DFT results

[Boltzmann equation in r2SCAN+rVV10] SnGeTe2 (space group R3m), temperature: 300: orientation-averaged phonon thermal conductivity at 300 K from r²SCAN Boltzmann transport calculations = 1.80 W/(m·K), lattice thermal conductivity along the least conductive direction at 300 K (BTE, r2SCAN) = 1.45 W/(m·K), lattice thermal conductivity anisotropy ratio κ_max/κ_min at 300 K (BTE, r2SCAN) = 1.36, average frequency-normalised phonon linewidth at 300 K (Boltzmann transport, r2SCAN) = 2.80 %, relative coherence contribution to the lattice thermal conductivity at 300 K (BTE, r2SCAN) = 7.00 %